When Ca2Ag7AuP4 (Pm, no. 6) is calculated with DFT-r2SCAN (remark: doubtful: the cell and its end members may not have kept one structure), the excess enthalpy over a mechanical mixture of P42/mnm CaAg4P2 and P42/mnm CaAu4P2 is -4.234 meV atom⁻¹.